DFT results

H_i close to the Si(001)–Al₂O₃ boundary, 3.7 Å into the Si from interface 1, the upper (001) face of Si against Al2O3, bonded to 2 Si at charge +1, bonded to 1 Si at charge -1 by DFT-r2SCAN (remark: one site in one model; its depth differs with its charge; the same calculation in HSE06 missed its lab check) -> transition level above valence band of Si (+1/0) 0.45 eV
bare monoclinic HfO₂(-111) slab, one impact of a neutral 25 eV Ne atom, incident along the normal, on a line that passes 0.80 Å from O 1.2 Å below the top and 1.59 Å from Hf 1.2 Å below the top, slab at 0 K by r²SCAN molecular dynamics (remark: one trajectory, not a mean) -> kinetic energy of the atoms that stay (at the run's end, after 232 fs) 8.98 eV, gain in potential energy (at the run's end, after 232 fs) 12.85 eV, energy carried off by the damping that stands for the surrounding solid (at the run's end, after 232 fs) 3.62 eV
ScAl [Pm-3m], free-standing 4.06 nm thick (110) film, 17 atomic layers, 300 K, current along [1-10] by DFT-r2SCAN (remark: not checked against measurements) -> ballistic conductance per width (Fermi level shifted by -0.2 eV) 19.2 G₀/nm, ballistic conductance per width (Fermi level shifted by -0.1 eV) 18.7 G₀/nm, ballistic conductance per width (Fermi level shifted by +0.1 eV) 18.9 G₀/nm, ballistic conductance per width (Fermi level shifted by +0.2 eV) 20.7 G₀/nm
bare Si0.5Ge0.5(100), with buckled dimers (p(2×2)), surface Ge atom (bonded to 2 Si and Ge, and to Al of the adsorbate; 0.4 Å below the adsorbate-free surface's top heavy atom) beside reacted AlMe2Cl (split into CH3AlCl (on Ge and Si) and CH3 (on Si)), coverage 0.82 per nm² by r²SCAN ΔSCF on r²SCAN+rVV10 geometries (remark: its lab check passed, but had no case like this; one random arrangement of the alloy; a 3p hole stands in for the 3d one; other products may be lower) -> core-level Ge 3d5/2 binding energy (from the vacuum level of the adsorbate-free surface, calibrated to one measured line) 34.01 eV, core-level Ge 3d5/2 binding-energy shift (relative to the substrate's own line) 0.09 eV, initial-state part of the Ge 3d5/2 shift (relative to the substrate's own line) 0.05 eV, final-state (screening) part of the Ge 3d5/2 shift (relative to the substrate's own line) 0.04 eV
Al(N(CH3)2)2(Me-amd) adsorbed on Al-terminated Ni2Al3(10-11), Me-amd: N,N'-dimethylacetamidinate by detailed balance with unit sticking on optB88-vdW//rev-vdW-DF2 (remark: the same calculation in rev-vdW-DF2 missed its lab check on binding energies) -> log10 of the desorption rate constant in s⁻¹ (200 °C) -11.8, log10 of the desorption rate constant in s⁻¹ (300 °C) -5.8, log10 of the desorption rate constant in s⁻¹ (400 °C) -1.5
α-cristobalite SiO2(101) with 4.9 single silanols per nm², C atom (bonded to H, 2 C and Sc; C-C 1.42 Å, C-Sc 2.46 Å; one of 8 alike) of intact adsorbed Sc(MeCp)3, coverage 0.61 per nm² by PBEsol ΔSCF on r²SCAN+rVV10 geometries (remark: its lab check passed, but had no case like this; partly dissociated, with a bond stretched by over 18%) -> core-level C 1s binding energy (from the vacuum level of the adsorbate-free surface, calibrated to one measured line) 289.23 eV
β-Si₃N₄(0001) surface terminated with 6.0 NH₂ and 6.0 NH per nm², band of the rock of CH2 bonded to C and Ru (mixed with the rock of CH3 bonded to C; twist of CH2 bonded to C and Ru; one mode per cell) at the reacting site after the step Ru(dmbd)(CO)3 → Ru(dmbd)(CO)2* + CO (dmbd = 2,3-dimethylbutadiene), 1.5 nm² cell by rev-vdW-DF2 (remark: such values missed their lab check in r2SCAN+rVV10; the product may have lower forms) -> harmonic wavenumber 1167 cm-1
Hf–N hydrolysis step in wet etching of surface-oxidized hafnium nitride by pure water (HfF₃-NH₂ cluster), 3 further explicit waters, in pure water, hydrolysis by B3LYP-D4/C-PCM (remark: this method missed its lab check; the metal has fewer neighbors than in many solids, so may react far more easily than its film; the metal may hold too few waters; ωB97M-V's barriers on metals are below measured ones) -> Gibbs energy rise at 25 °C (between the two points that set ωB97M-V's barrier) 55.7 kJ/mol